## TiO2(001) (anatase, hydroxylated, terminal OH at 4.7 nm⁻²), surface O atom (bonded to H and Ti, and to Ti of the adsorbate; 0.4 Å above the adsorbate-free surface's top heavy atom) beside the adsorbed product of the step O-Ti(OMe)3* + H2O → O-Ti(OH)(OMe)2* + MeOH (earlier: Ti(OMe)4 monomer binds at O-H and loses OMe as MeOH), surface concentration Γ = 0.78 nm⁻²
r2SCAN+rVV10 results
remark: the real surface's full reconstruction is left out; the product may have lower forms
O-H bond distance: 0.96 Å
O-Ti bond distance: 1.97 Å
r(O_surf–Ti_ads): 1.99 Å